According to ωB97M-V/SMD//B3LYP-D4, Ge-H bond oxidation by H2O2 in water (SiGe cluster model Ge(SiH3)(OH)2-H) (multistep oxidation in 1 M etchant with 3 extra explicit solvent waters) (remark: this method missed its lab check; the change with temperature is unreliable; ωB97M-V's barriers for Ge and SiGe are far above those from measured etch rates) has a Gibbs energy barrier at 80 °C (largest rise from the reactants or any minimum reached first) of 159.7 kJ/mol and a log10 of the Eyring rate per bond in s⁻¹ (80 °C, 1 mol/L of etchant) of -10.7. At the ωB97M-V/SMD//B3LYP-D4 level, the aqueous cleavage of the Si-O bond of Si-OH at a corner of the cage Si4O6, whose other corners bear H (a cluster model of SiO2) by water (3 further explicit waters, in pure water, associative path) (remark: this method missed its lab check; the change with temperature is unreliable) shows a Gibbs energy barrier at 80 °C (largest rise from the reactants or any minimum reached first) of 59.4 kJ/mol, a log10 of the Eyring rate per bond in s⁻¹ (80 °C, in pure water) of 4.1, a Gibbs energy barrier at 160 °C (largest rise from the reactants or any minimum reached first) of 74.3 kJ/mol and a log10 of the Eyring rate per bond in s⁻¹ (160 °C, in pure water) of 4.0. According to ωB97M-V/SMD//B3LYP-D4, the gallium silicate model compound SiF3-OGa(OH)2(H2O) undergoing Si–O rupture through acidic hydrolysis with H3O⁺ in aqueous medium (1 M etchant, 3 more waters treated explicitly, associative channel) (remark: this method missed its lab check; the change with temperature is unreliable; the metal has fewer neighbors than in many solids, so may react far more easily than its film; the metal may hold too few waters; forms with a further bridge, which can be much lower, were left out) has a Gibbs energy barrier at 80 °C (largest rise from the reactants or any minimum reached first) of 34.7 kJ/mol, a log10 of the Eyring rate per bond in s⁻¹ (80 °C, 1 mol/L of etchant) of 7.7, a Gibbs energy barrier at 160 °C (largest rise from the reactants or any minimum reached first) of 48.3 kJ/mol and a log10 of the Eyring rate per bond in s⁻¹ (160 °C, 1 mol/L of etchant) of 7.1. According to ωB97M-V/SMD//B3LYP-D4, the aqueous cleavage of the Ga-O bond of Ga(OH)2(H2O)-OZn(OH)(H2O)2 (a cluster model of an oxide of In, Ga, Zn or Sn, such as IGZO or ITO) by oxalic acid (3 further explicit waters, etchant at 1 mol/L, a path on which the metal first binds the new group) (remark: this method missed its lab check; the change with temperature is unreliable; the metal has fewer neighbors than in many solids, so may react far more easily than its film; the metal may hold too few waters; ωB97M-V's barriers on metals are below measured ones; forms with a further bridge, which can be much lower, were left out) has a Gibbs energy barrier at 80 °C (largest rise from the reactants or any minimum reached first) of 52.7 kJ/mol and a log10 of the Eyring rate per bond in s⁻¹ (80 °C, 1 mol/L of etchant) of 5.1. At the ωB97M-V/SMD//B3LYP-D4 level, the aqueous cleavage of the Ti-O bond of Ti(OH)F2-OTi(OH)3 (a cluster model of TiO2) by F⁻ (3 further explicit waters, etchant at 1 mol/L, a path on which the metal first binds the new group) (remark: this method missed its lab check; the change with temperature is unreliable; the metal has fewer neighbors than in many solids, so may react far more easily than its film; the metal may hold too few waters; ωB97M-V's barriers on metals are below measured ones; forms with a further bridge, which can be much lower, were left out) shows a Gibbs energy barrier at 80 °C (largest rise from the reactants or any minimum reached first) of 42.4 kJ/mol and a log10 of the Eyring rate per bond in s⁻¹ (80 °C, 1 mol/L of etchant) of 6.6. At the ωB97M-V/SMD//B3LYP-D4 level, Si–O bond cleavage in Si(OH)F2-OSi(OH)3 (SiO2 cluster model) by OH⁻ and N(CH3)4⁺ in aqueous solution (associative reaction path, 1 M etchant as a preformed complex, 3 added explicit waters) (remark: this method missed its lab check; the change with temperature is unreliable) shows a Gibbs energy barrier at 80 °C (largest rise from the reactants or any minimum reached first) of 74.0 kJ/mol and a log10 of the Eyring rate per bond in s⁻¹ (80 °C, 1 mol/L of preassociated etchant) of 1.9. At the ωB97M-V/SMD//B3LYP-D4 level, the aqueous cleavage of the Si-H bond of Si(OH)3-H by NH2O⁻ (3 further explicit waters, etchant at 1 mol/L, associative path) (remark: this method missed its lab check; the change with temperature is unreliable) shows a Gibbs energy barrier at 80 °C (largest rise from the reactants or any minimum reached first) of 65.0 kJ/mol and a log10 of the Eyring rate per bond in s⁻¹ (80 °C, 1 mol/L of etchant) of 3.3. At the ωB97M-V/SMD//B3LYP-D4 level, neutral Al–O bond hydrolysis in AlCl2(H2O)–OAl(OH)2(H2O) (Al2O3 cluster model) in water (microsolvated by 3 additional waters, hydrolysis in pure water) (remark: this method missed its lab check; the change with temperature is unreliable; the metal has fewer neighbors than in many solids, so may react far more easily than its film; the metal may hold too few waters; ωB97M-V's barriers on metals are below measured ones; forms with a further bridge, which can be much lower, were left out) shows a Gibbs energy barrier at 80 °C (largest rise from the reactants or any minimum reached first) of 47.9 kJ/mol, a log10 of the Eyring rate per bond in s⁻¹ (80 °C, in pure water) of 5.8, a Gibbs energy barrier at 160 °C (largest rise from the reactants or any minimum reached first) of 48.4 kJ/mol and a log10 of the Eyring rate per bond in s⁻¹ (160 °C, in pure water) of 7.1. At the ωB97M-V/SMD//B3LYP-D4 level, OH⁻ cleavage of the Si-O bond in Si(GeH3)3-OH, a cluster model of SiGe, in aqueous solution (1 M etchant, 3 more waters treated explicitly, associative channel) (remark: this method missed its lab check; the change with temperature is unreliable) shows a Gibbs energy barrier at 80 °C (largest rise from the reactants or any minimum reached first) of 55.8 kJ/mol and a log10 of the Eyring rate per bond in s⁻¹ (80 °C, 1 mol/L of etchant) of 4.6. According to ωB97M-V/SMD//B3LYP-D4, the oxidation of the Ge–Si bond in the SiGe cluster model GeH2(SiH3)-SiH3 by H2O2 in aqueous solution (multistep oxidation in 1 M etchant with 6 extra explicit solvent waters) (remark: this method missed its lab check; the change with temperature is unreliable; a lower path may exist; ωB97M-V's barriers for Ge and SiGe are far above those from measured etch rates) has a Gibbs energy barrier at 80 °C (largest rise from the reactants or any minimum reached first) of 135.5 kJ/mol and a log10 of the Eyring rate per bond in s⁻¹ (80 °C, 1 mol/L of etchant) of -7.2.